The (010) surface of LiGaAl3P3Se2 (Cmc21) was studied in r2SCAN, where its ionization energy equals 5.40 eV.